r2SCAN ΔSCF on HSE06 geometries predicts that a Zr atom (bonded to 6 O at 1.98 to 2.79 Å; 2.3 Å from the defect's centre; 1.7 Å into the amorphous ZrO2 from the interface) at an O vacancy (charge +2; 1.8 Å into the amorphous ZrO2 from the interface) in a stack of bilayer of a-ZrO₂ on top of a-Al₂O₃ (remark: atoms' shifts narrowly missed their lab check; one small model of the interface; includes a wider rearrangement of the stack) has a core-level shift (CLS) of Zr 3d from its mean binding energy inside the pristine (defect-free) amorphous ZrO₂ of 0.67 eV.